Simulation summary

With r²SCAN, we obtain for an extra Ag atom in organosilicate glass (SiCOH) with one methyl group to three Si (charge state q = -1, lowest-energy site per supercell, averaged over supercells) (remark: this method missed its lab check; the glass is a bond-switching model) a shortest Ag–X distance (X = any atom) of 1.82 Å.
Calculations on an added silver atom in sp²-hybridized amorphous BN (charge state q = +1, lowest-energy site per supercell, averaged over supercells) with r²SCAN (remark: this method missed its lab check; the glass is a bond-switching model) yield a shortest Ag–X distance (X = any atom) of 2.18 Å.